Calculated properties

HSE06 gives Fe7InN2 [Fm-3m] (-0.75% biaxial strain in the (001) plane) (remark: doubtful) a volume of 11.7 Å³ per atom.

HSE06+D3 predicts that monoclinic C5H8NO3PS [P21/c, No. 14] has a calculated smallest direct gap of 3.634 eV.

MACE-MPA-0 (machine-learned potential) gives cubic Mg2FeH6 [Fm-3m, No. 225] ([110]–[001] shear strain: +6.75%) a lowest zone-centre optic mode frequency (negative when imaginary) of 158.4 cm^-1.

LDA gives Sc2ZrPd [P4/mmm] (+1% biaxial strain in the (001) plane) (remark: doubtful: the average over energy may be far from the value at the Fermi level itself, and can even change the other way) an electronic density of states near the Fermi level (within about 0.2 eV) of 1.147 states/eV per atom.

rev-vdW-DF2 predicts that cubic IrSn2 [Fm-3m, No. 225] (remark: doubtful: it includes the strain energy of another functional's geometry) has a formation energy of -0.03 eV per atom.

r2SCAN predicts that TbMnSb2 [P4/nmm] (+2.4% biaxial strain in the (001) plane) has a net spin moment of 1.53 Bohr magnetons per atom.

r2SCAN gives orthorhombic AgSnTlS3 [Cmcm, No. 63] (+0.8% equibiaxial strain in (001)) (remark: doubtful) an optical extinction coefficient at a wavelength of 589 nm of 0.587.

HSE06 predicts that rhombohedral CrAs2Se6 [R3, No. 146] (+2.4% equibiaxial strain in (0001)) has a net spin moment of 0.22 Bohr magnetons per atom.